LDA gives TaMoSe2Te2 [P3m1] a density of states within about 0.2 eV of the Fermi energy of 0.553 states/eV per atom.

PET-OMat-S (machine-learned potential) gives MnFeNi6 [P4/mmm] a bulk modulus B of 172 GPa.

PBEsol gives Mg4HfSiO8 [F-43m] a calculated lowest direct bandgap of 4.314 eV.

BLYP+U gives TiY<sub>2</sub>SiO<sub>7</sub> [Cm, no. 8] (remark: doubtful) a CBM effective mass of 3.35 mₑ.

PBEsol predicts that the iron zirconium silicide Fe<sub>2</sub>ZrSi<sub>2</sub> [I4/mmm, no. 139] has an a-axis length of 3.807 Å, a c-axis lattice parameter of 9.317 Å, a theoretical density of 6.371 g cm⁻³, an average distance from each atom to its closest neighbor of 2.366 Å, a shortest Fe nearest-neighbour distance of 2.222 Å and a maximum distance from Fe to its first-shell neighbors of 2.222 Å.

r2SCAN predicts that the calcium vanadium nickel oxide Ca<sub>5</sub>V<sub>4</sub>NiO<sub>15</sub> [P-3m1, no. 164] has a magnetic moment per atom of 0.15 Bohr magnetons per atom.

r2SCAN+rVV10 gives Ti [Im-3m] a bulk modulus B of 102 GPa. As measured, it has a bulk modulus of 89.6 GPa (β, adiabatic, just above the transformation temperature to the β-phase).

LDA gives the cadmium manganese sulfide CdMnS<sub>2</sub> [P3m1, no. 156] (remark: not the ground state) a largest local magnetic moment (spin contribution) of 4.670 μB.